Simulation summary

According to LDA, rhombohedral ScLaBiAlO$_{6}$ (space group R3, #146) has a direction-averaged hole mass m$_{h}$ (harmonic mean) of 3.387 m₀, a modulus of rigidity (Hill average) of 85.03 GPa, an E$_{VRH}$ of 216.6 GPa, a c$_{11}$ of 303.0 GPa, a c$_{12}$ of 150.6 GPa and a c$_{13}$ of 85.08 GPa.
At the PET-OMat-S (machine-learned potential) level, Na6ZnSe2S2 (space group Cmc21) shows a bulk modulus of 28 GPa.
According to PBE+D3(BJ), N$_\text{S}$ in trigonal ordered HfS$_{0.5}$Se$_{0.5}$Te (space group P3m1, #156) (site fraction 1/4) (remark: doubtful) has a substitution energy of 0.68 eV.
At the optB88-vdW level, the NdRh2Si2(100) surface (space group I4/mmm) (4.1 Å slab) (remark: doubtful) shows a density of states N(E) averaged over approximately E$_{F}$ ± 0.2 eV of 0.704 states/eV per atom.